Computed values

Calculations on Al₂InAs₂Sb(100) surface in #119 (4.2 Å thick) with HSE03 yield a computed bandgap energy of 1.92 eV.
Calculations on GdNiO3 in Pnma with PBEsol yield a mean density of states in a window of roughly ±0.4 eV centred on EF of 0.334 states/eV per atom, a near-EF spin polarization of -7.81 % and a largest on-site spin moment of 6.856 Bohr magnetons.